Formula, Space group, Case, Theory, Result, measured
trigonal PtSSe, "P-3m1, #164", "ordering with P-3m1 symmetry, 12% of pairs unlike", PBE+D3(BJ), ρ_calc 9.187 g/cm³; average nearest-neighbor distance 2.461 Å; a-axis lattice constant 3.673 Å; cell length c 18.94 Å, -
tetragonal Ba3CaN2O, "P4/mmm, #123", -, DFT-PBE, ρ_calc 4.733 g/cm³; average nearest-neighbor distance 2.546 Å; a-axis lattice constant 4.026 Å; cell length c 10.74 Å; first-shell ⟨d⟩ at the N site 2.311 Å, -
cubic Mg3Ru2, "P4_132, #213", (001) in-plane biaxial strain of -1%, DFT-PBE, ρ_calc 5.494 g/cm³; average nearest-neighbor distance 2.692 Å; shortest Ru nearest-neighbour distance 2.529 Å; longest Ru–X distance (X = first-shell neighbor) 2.976 Å; out-of-plane strain ε_⊥ for the (001) orientation 1.027 %, -
orthorhombic HfSnSe4, "Imma, #74", -, DFT-r2SCAN, ρ_calc 6.336 g/cm³; average nearest-neighbor distance 2.687 Å; a-axis lattice constant 7.570 Å; cell parameter along the b axis 7.717 Å; cell length c 11.00 Å; average distance from the Hf site to its 6 nearest neighbors 2.684 Å, -
Ti3Pd3Ga2B, Amm2, -, DFT-PBEsol, ρ_calc 8.082 g/cm³; average nearest-neighbor distance 2.435 Å; a-axis lattice constant 3.074 Å; cell parameter along the b axis 11.88 Å; cell length c 6.897 Å; first-shell ⟨d⟩ at the Pd site 2.577 Å, -
triclinic AlTaO4, "P1, #1", -, DFT-PBE, ρ_calc 5.856 g/cm³; average nearest-neighbor distance 1.834 Å; a-axis lattice constant 6.625 Å; cell parameter along the b axis 6.633 Å; cell length c 7.845 Å, "AlTaO4 (alumotantite, Pbcn): density 7.47 g/cm³"
Cs4As3Cl3, Cm, -, DFT-PBEsol, "ρ_calc 3.553 g/cm³; average nearest-neighbor distance 3.024 Å; a-axis lattice constant 10.25 Å; cell parameter along the b axis 8.827 Å; cell length c 9.439 Å; ∠(a, c) of the conventional cell 109.3 °", -
tetragonal HfZr2TiS8, "P-42m, #111", -, DFT-PBEsol, ρ_calc 4.738 g/cm³; average nearest-neighbor distance 2.445 Å; a-axis lattice constant 6.176 Å; cell length c 6.113 Å; first-shell ⟨d⟩ at the S site 2.494 Å, -
orthorhombic ZnTiH6, "Imma, #74", -, DFT-PBE, ρ_calc 2.680 g/cm³; average nearest-neighbor distance 1.403 Å; a-axis lattice constant 5.870 Å; cell parameter along the b axis 6.861 Å; cell length c 7.341 Å; average distance from the Ti site to its 6 nearest neighbors 1.920 Å, -
PbSiPAs, R3m, -, rev-vdW-DF2, ρ_calc 6.045 g/cm³; average nearest-neighbor distance 2.445 Å; a-axis lattice constant 3.437 Å; cell length c 27.49 Å; average distance from the Si site to its 4 nearest neighbors 2.284 Å, -
trigonal ZrWHfC3, "P3m1, #156", -, DFT-PBEsol, ρ_calc 11.69 g/cm³; average nearest-neighbor distance 2.243 Å; a-axis lattice constant 3.202 Å; cell length c 7.833 Å; average distance from the Hf site to its 6 nearest neighbors 2.282 Å, -
tetragonal Mg2Co3Fe3C2, "P-4m2, #115", -, DFT-r2SCAN, ρ_calc 6.131 g/cm³; average nearest-neighbor distance 2.073 Å; a-axis lattice constant 3.839 Å; cell length c 7.664 Å; average distance from the Fe site to its 2 nearest neighbors 1.921 Å, -
monoclinic Mg2Sn2S3Se, "Pm, #6", -, DFT-PBEsol, "ρ_calc 4.453 g/cm³; average nearest-neighbor distance 2.702 Å; a-axis lattice constant 6.772 Å; cell parameter along the b axis 3.912 Å; cell length c 6.875 Å; ∠(a, c) of the conventional cell 109.2 °", -
monoclinic YGaBN3, "Cm, #8", -, DFT-PBEsol, "ρ_calc 5.365 g/cm³; average nearest-neighbor distance 1.758 Å; a-axis lattice constant 10.36 Å; cell parameter along the b axis 3.122 Å; cell length c 4.446 Å; ∠(a, c) of the conventional cell 114.4 °", -
Pb2AlNbO6, P4/mmm, -, DFT-PBEsol, ρ_calc 8.632 g/cm³; average nearest-neighbor distance 2.082 Å; a-axis lattice constant 3.942 Å; cell length c 7.801 Å; average distance from the Al site to its 6 nearest neighbors 1.955 Å, -
orthorhombic MgZnSnSe4, "Ama2, #40", -, DFT-PBEsol, ρ_calc 4.705 g/cm³; average nearest-neighbor distance 2.497 Å; a-axis lattice constant 8.117 Å; cell parameter along the b axis 8.147 Å; cell length c 11.19 Å, -
hexagonal Na3P, P63/mmc, -, DFT-PBEsol, ρ_calc 1.800 g/cm³; average nearest-neighbor distance 2.868 Å; a-axis lattice constant 4.927 Å; cell length c 8.771 Å; average distance from the P site to its 11 nearest neighbors 3.054 Å, "density 1.74 g/cm³ (hexagonal, calculated density), a = 4.98, c = 8.8 Å (Na3As type)"
monoclinic CrFeCl4, "Cm, #8", -, rev-vdW-DF2, "ρ_calc 3.286 g/cm³; average nearest-neighbor distance 2.417 Å; a-axis lattice constant 6.296 Å; cell parameter along the b axis 3.458 Å; cell length c 11.60 Å; ∠(a, c) of the conventional cell 92.94 °", -
La3Sc2InN6, P3m1, -, DFT-PBE, ρ_calc 6.405 g/cm³; average nearest-neighbor distance 2.414 Å; a-axis lattice constant 3.514 Å; cell length c 17.11 Å; average distance from the La site to its 6 nearest neighbors 2.576 Å, -
vacancy-ordered double perovskite Cs2PtCl6, -, (001) in-plane biaxial strain of +1.5%, DFT-PBEsol, ρ_calc 4.151 g/cm³; average nearest-neighbor distance 2.611 Å; shortest Cl nearest-neighbour distance 2.323 Å; longest Cl–X distance (X = first-shell neighbor) 2.323 Å; out-of-plane strain ε_⊥ for the (001) orientation -1.296 %, unstrained Cs2PtCl6 (Fm-3m): density 4.197 g/cm³
Mo3ZnN, Pm-3m, -, DFT-PBE, ρ_calc 8.839 g/cm³; average nearest-neighbor distance 2.221 Å; a-axis lattice constant 4.101 Å; average distance from the Mo site to its 2 nearest neighbors 2.051 Å, -
trigonal Pb2HgI6, "P3m1, #156", -, rev-vdW-DF2, ρ_calc 6.262 g/cm³; average nearest-neighbor distance 3.186 Å; a-axis lattice constant 4.473 Å; cell length c 21.07 Å; average distance from the Hg site to its 6 nearest neighbors 3.085 Å, -
hexagonal TiSe2, "P6_3/mmc, #194", 2 GPa, PBE+D3(BJ), ρ_calc 5.615 g/cm³; average nearest-neighbor distance 2.547 Å; d_min(Ti–any atom) 2.547 Å, "TiSe2 (hexagonal, P-3m1) at ambient pressure: density 5.26 g/cm³"
wurtzite CuCl, P63mc, -, DFT-PBE, ρ_calc 4.115 g/cm³; average nearest-neighbor distance 2.333 Å; a-axis lattice constant 3.820 Å; cell length c 6.324 Å; average distance from the Cu site to its 4 nearest neighbors 2.350 Å, "a = 3.91, c = 6.42 Å (wurtzite, high-temperature phase); CuCl (γ, zincblende, F-43m): density 4.14 g/cm³"